Simulation summary

## monocation [Zn(CH3S)(H2O)4]⁺ in water solution, trigonal bipyramidal, singlet, ligand bound by 1 thiol S; ligand, in any protonation state: methanethiolate
B3LYP-D4/C-PCM with 12 explicit outer waters results
mean bond length from Zn to the ligand's thiol S: 2.313 Å
mean bond length from Zn to water: 2.137 Å
number of hydrogen bonds donated to the outer waters: 8
number of hydrogen bonds accepted from the outer waters: 5